Simulation summary

formula & space group & system & theory & remark & result \\
\hline
monoclinic HfO2 & P21/c & In on Hf's site next to Sn on Hf's site, charge 0, spin 1/2, about C1 symmetry, nucleus: Hf with 7 O at 2.03 to 2.21 Å, 2.14 Å from the atom with the most spin & DD-PBE0 on HSE06 geometries & a lower, rearranged state exists & net spin on the atom (in its Voronoi cell) -0.013 electrons \\
tetragonal PbTiO3 & - & substitutional As on the O site, Wyckoff 1b site, 1-fold coordinated by Ti, mean neighbour distance 1.76 Å & r2SCAN & - & Bader charge of the As atom (defect charge +7) 2.47 e \\
3C-SiC & F-43m, No. 216 & Mn interstitial & DD-RSH-CAM & this charge state isn't settled & distance from the Mn atom to its nearest neighbour, C (charge 0) 1.96 Å \\
amorphous indium-gallium oxide (1:5 In:Ga) & - & O atom (bonded to 2 In and 1 Ga; to 1 In and 2 Ga without the defect; 3.42 Å from the defect) at an O vacancy (charge 0; the missing O was bonded to 3 Ga; nearest metals Ga at 1.5 Å, Ga at 1.5 Å, Ga at 3.4 Å, Ga at 3.7 Å and Ga at 3.7 Å) & r2SCAN & such values missed their lab check; a learned potential made the glass; includes a lasting rearrangement of the glass; the sign means little, as η is near 1 & quadrupole coupling C_Q of ¹⁷O -3.73 MHz; field-gradient asymmetry η 0.92 \\
polar orthorhombic (Pca21) ZrO2 with Zn on 3.12% of the cation sites and compensating vacancies on 1.56% of the O sites & - & uniform switching through the tetragonal structure, (001) film, ε_biax = 0%, one quasirandom Zr31ZnO63 cell & HSE06 on r2SCAN+rVV10 geometries & not checked against measurements & switching barrier 29.8 meV per formula unit \\
gas-phase oxidative addition TaHCp2 + HF → TaH2Cp2F & - & - & transition-state theory with Eckart tunneling on r2SCAN-D4//ωB97X-D3(BJ) & the same calculation in ωB97M-V missed its lab check on rates; needs a change of spin, so may be far slower; overstated, as the saddle lies below the reactants; may be far slower at low pressure; a path in another spin may be far faster; strong spin-orbit coupling is left out & log10 of the rate constant in cm³ molecule⁻¹ s⁻¹ (100 °C, singlet path, high-pressure limit) -9.9; log10 of the rate constant in cm³ molecule⁻¹ s⁻¹ (200 °C, singlet path, high-pressure limit) -10.6; log10 of the rate constant in cm³ molecule⁻¹ s⁻¹ (300 °C, singlet path, high-pressure limit) -11.1; log10 of the rate constant in cm³ molecule⁻¹ s⁻¹ (400 °C, singlet path, high-pressure limit) -11.4 \\
a-InGaZnO4 cooled at a rate of 270 × 10¹² K/s & - & Zn atom (neighbours O at 1.91 and 1.94 Å; H at 1.55 Å; nearest metal Zn at 2.95 Å; 1.55 Å from the defect) at an O vacancy with one H 2.1 Å away (charge -1; as H on metal; the missing O was bonded to 1 Ga and 3 Zn; the metals nearest to the vacant site are Ga at 1.7 Å, Zn at 1.8 Å, Zn at 2.0 Å, Zn at 2.6 Å and Zn at 2.7 Å) & r2SCAN & such values missed their lab check; a learned potential made the glass; it may ionize in a larger cell; metals trap two of the electrons, and in HSE06 such forms are almost never as stable as charge +1; includes a lasting rearrangement of the glass & quadrupole coupling C_Q of ⁶⁷Zn 53.5 MHz; field-gradient asymmetry η 0.43 \\
amorphous gallium-zinc oxide (5:1 Ga:Zn) & - & O atom (bonded to 3 Ga at 1.87 to 1.93 Å), melt-quench model no. 7, without defects & HSE06 on r2SCAN geometries & such values missed their lab check; a learned potential made the glass & quadrupole coupling C_Q of ¹⁷O 5.79 MHz \\
SiH(OCH3)3 + BH3 → SiH2(OCH3)2 + BH2OCH3 (gas-phase ligand exchange) & - & - & transition-state theory with Eckart tunneling on ωB97M-V//ωB97X-D3(BJ) & not checked against measurements; overstated, as the saddle lies below the reactants & log10 of the reaction probability per collision (100 °C, high-pressure limit) -5.7; log10 of the reaction probability per collision (200 °C, high-pressure limit) -5.7; log10 of the reaction probability per collision (300 °C, high-pressure limit) -5.6; log10 of the reaction probability per collision (400 °C, high-pressure limit) -5.5 \\
MgZnO2 & Pmc21, No. 26 & substitutional Ir on the Zn site, ordered alloy, chemical potentials referenced to the elemental phases & r2SCAN with HSE06 band edges & not checked against measurements & formation energy with Fermi level in mid gap 4.83 eV; most stable charge with Fermi level in mid gap 1 e \\
a-TeO2 & - & reaction Te-O + NH3 → Te-NH2 + H-O of one molecule with one Te-O bond, representative scissile bond of 1.99 Å, attacked Te center 4-fold coordinated by O, departing O 2-fold by Te with a bond angle of 123° & r2SCAN on r2SCAN+rVV10 geometries & the same calculation in r2SCAN+rVV10 missed its lab check on reaction energies; a learned potential made the glass; other bonds change too; the attacked bond doesn't fully break & reaction energy (from the free gas and the empty glass, negative if favourable) 1.02 eV \\
amorphous gallium-zinc oxide (1:1 Ga:Zn) & - & O atom (neighbours Ga at 1.85 Å (which has 4 O), Zn at 2.03 Å (4 O), Zn at 2.04 Å (4 O), Zn at 2.07 Å (5 O)), pristine, quenched model 8, 1 eV broadening, energies calibrated against the measured ZnO peak & r2SCAN with a full core hole & not checked against measurements; a learned potential made the glass & peak cross-section of the O K-edge absorption (1st of 2 peaks) 1.26 Mb; peak cross-section of the O K-edge absorption (2nd of 2 peaks) 0.53 Mb \\